{"compound": "N2SiZn(11-20) surface", "space_group": "P3m1", "system": "4.6 Å thick film", "method": "LDA", "ionization energy [eV]": 5.77}
{"compound": "intermetallic IrCo2Ni", "system": "slab model of the (100) surface, film thickness ca. 10 Å, Miller indices {100} in the underlying tetragonal lattice, Pt substitution at the outermost Co positions", "method": "PBEsol", "density of electronic states g(E) within roughly 0.2 eV on either side of the Fermi level [states/eV per atom]": 1.390, "spin polarization near the Fermi level [%]": -32.43, "maximum site-projected spin moment [μB]": 1.838}
{"compound": "yttrium indium scandium nitride (YInSc2N4)", "space_group": "Pmm2", "method": "PET-MAD-S 1.6 (machine-learned potential)", "arithmetic mean of the Voigt and Reuss shear moduli [GPa]": 124.1, "polycrystalline Young's modulus (Hill) [GPa]": 302.5, "ω_max(Γ) of the simulation cell [cm-1]": 608.7, "mixing energy relative to YScN2 and InScN2 in the Pmmn structure [meV/atom]": -1.288, "Poisson's ratio from the Hill-averaged bulk and shear moduli": 0.219, "polycrystalline longitudinal elastic wave velocity vl [km/s]": 7.710}
{"compound": "L12 FePd3(111) surface", "space_group": "Pm-3m", "system": "4.4 Å thick film", "method": "SevenNet-l3i5 (machine-learned potential)", "E_surf [J m-2]": 1.31}
{"compound": "ordered ZrVGe0.5Si0.5", "space_group": "P4mm", "system": "v_Ge^0, 24-atom simulation cell", "method": "PBEsol", "density of electronic states g(E) within roughly 0.4 eV on either side of the Fermi level [states/eV per atom]": 0.722}
{"compound": "NiAs-type CuSn(10-10) surface", "space_group": "P6_3/mmc", "system": "7.1 Å thick film", "method": "r2SCAN", "workfunction [eV]": 4.30}
{"compound": "In3PAsSb", "space_group": "Cm", "system": "(010) surface, 6.5 Å film", "method": "r2SCAN", "electron affinity [eV]": 4.42}
{"compound": "ordered W0.5Mo0.5Te0.5Se1.5", "system": "isolated sheet", "method": "r2SCAN", "mixing enthalpy ΔH_mix with respect to WMoTe4 and WMoSe4 in the same 2D structure [meV/atom]": -22.20}